Simulation summary

r2SCAN gives AlCo3 in Fm-3m, cubic a magnetic moment of 1.2 μ_B/atom.